Computed values

[r2SCAN on HSE06 geometries] wurtzite AlN (space group P63mc), P on Al's site, charge +1, spin 1/2, about Cs symmetry, nucleus: Al with 4 N at 1.87 to 1.95 Å, 3.13 Å from the atom with the most spin, mean of 2 alike (remark: this charge is never the stable one): ²⁷Al quadrupolar coupling constant = 7.56 MHz, local spin population from Voronoi analysis = 0.012 electrons
[PBEsol on HSE06 geometries] α-Al2O3 (space group R-3c), vacancy–hydrogen defect pair (V(Al)–H(i)), charge 0, spin 1, about C1 symmetry, nucleus: Al with 6 O at 1.83 to 1.96 Å, 1.87 Å from the atom with the most spin (remark: the ground state is unsure): ²⁷Al quadrupolar coupling constant = -2.08 MHz, local spin population from Voronoi analysis = -0.004 electrons